[TM] B2 Ru3 Si2 (space group Cmmm): average DOS within approximately ±0.2 eV of the Fermi level = 0.431 states/eV per atom